{"formula": "NASICON-type RbSn2(PO4)3", "case": "nickel atom occupying a tin lattice site, Wyckoff 6c, x = 0, y = 0, z = 0.15", "xc": "r2SCAN with HSE06 band edges", "remark": "further charges may be stable", "zero-phonon line energy E_ZPL for capture of a hole by the defect with charge -2 [eV]": 2.97, "lattice relaxation energy for hole capture by the -2 charge state [eV]": 0.71, "mean phonon energy of the q → q + 1 hole-capture transition with q = -2 [meV]": 101, "lower bound on the electron–phonon coupling strength (Huang–Rhys S) for hole capture at defect charge -2": 7.1, "classical hole capture barrier (q = -2) [eV]": 1.78, "luminescence band maximum for radiative capture of a hole by the defect with charge -2 [eV]": 2.26}
{"formula": "(10-14)-oriented HgCdO2 surface", "sg": "R-3m, no. 166", "case": "terminated by O over HgCd", "xc": "r²SCAN", "surface formation energy [J/m2]": 0.91}
{"formula": "2H-WSe2", "case": "aluminum atom occupying a tungsten lattice site", "xc": "r2SCAN+rVV10 with HSE06 band edges", "remark": "further charges may be stable", "acceptor ionization energy (0/-1) [eV]": 0.54, "acceptor level (0/-1) below Ec [eV]": 0.96}
{"formula": "BN0.969P0.031", "sg": "F-43m", "case": "random alloy", "xc": "HSE", "calculated energy gap [eV]": 5.24}
{"formula": "(1 1 0)-oriented ZnInON surface", "sg": "Pmc21, no. 26", "case": "terminated by ZnInON over ZnInON, from the bulk band edges", "xc": "HSE", "IP [eV]": 6.15}
{"formula": "zinc-blende GaAs", "sg": "F-43m", "case": "Be on Ga's site next to interstitial H", "xc": "r²SCAN", "remark": "at or just beyond a band edge in HSE06", "transition level (0/-2) above Ev [eV]": 1.20}
{"formula": "(0 1 0)-oriented BaZr2F10 surface", "sg": "C2/c, no. 15", "case": "terminated by 2 F over BaF2, from the bulk band edges", "xc": "r²SCAN", "EA [eV]": 2.41}
{"formula": "(1 1 0)-oriented SrCo2Sn8 surface", "sg": "Cccm, no. 66", "case": "terminated by a half layer of Sn over Sr", "xc": "r²SCAN", "mean tensile surface stress (τ11 + τ22)/2 [N/m]": 1.4}
{"formula": "MoO3-II", "case": "vacancy on the oxygen sublattice, Wyckoff 2e, x = 0.6, y = 0.25, z = 0.18, equilibrated with the competing phases the compound would decompose into", "xc": "r2SCAN+rVV10 with HSE06 band edges", "remark": "further charges may be stable", "formation energy with the Fermi level at midgap [eV]": 0.40}
{"formula": "(4 0 -1)-oriented Sc2GeTe4 surface", "sg": "C2/m, no. 12", "case": "terminated by a half layer of Ge over Te", "xc": "r2SCAN+rVV10", "mean tensile surface stress (τ11 + τ22)/2 [N/m]": 0.4}
{"formula": "MgSe2O5", "sg": "Pbcn", "case": "O vacancy, site 8d at 0.19 0.21 0.16", "xc": "r2SCAN with HSE06 band edges", "remark": "further charges may be stable", "zero-phonon line energy E_ZPL for capture of an electron by the defect with charge +1 [eV]": 2.73, "structural relaxation energy after a defect of charge +1 captures an electron [eV]": 0.78, "avg. phonon energy (e⁻ capture at q = +1) [meV]": 69, "lower bound on the Huang–Rhys factor S for electron capture in charge state +1": 11.3, "classical electron capture barrier for charge state +1 [eV]": 1.21, "Eem (radiative e⁻ capture, initial charge +1) [eV]": 1.95}
{"formula": "(0 1 0)-oriented C2H4LiO5P surface", "sg": "P21/c, no. 14", "case": "terminated by H over Li, from the bulk band edges", "xc": "HSE", "EA [eV]": 1.00}
{"formula": "(1 0 0)-oriented CaMnP2O7 surface", "sg": "P-1, no. 2", "case": "terminated by O over O", "xc": "r2SCAN+U", "calculated energy gap at the surface [eV]": 4.20}
{"formula": "(1 0 0)-oriented TbCu4In surface", "sg": "F-43m, no. 216", "case": "terminated by a half layer of Tb over 2 Cu", "xc": "r²SCAN", "outward displacement of the outermost Tb atoms relative to the slab centre [Å]": -0.23}
{"formula": "Cu2In2Te3S", "sg": "C2", "case": "Sn on In's site, in the growth that favours it most", "xc": "r2SCAN+rVV10 with HSE06 band edges", "defect formation energy at the valence band maximum (q = +1) [eV]": 0.03, "defect formation energy at the valence band maximum (q = 0) [eV]": 0.72, "defect formation energy at the valence band maximum (q = -1) [eV]": 1.56}
{"formula": "(1 1 0)-oriented AgCrSnS4 surface", "sg": "Imma, no. 74", "case": "terminated by a half layer of Ag over S, from the bulk band edges", "xc": "r²SCAN", "IP [eV]": 5.84}